Computed values

crystal & space group & functional & remark & hole conductivity effective mass (directional harmonic mean) [m0] \\
\hline
ZrSi5C6 & P3m1 & SCAN & - & 0.310 \\
monoclinic KAgH2O2 & #6 & PBE+D3(BJ) & doubtful: it relaxed to a cell whose proportions differ from the given one's by over 8% & 3.017 \\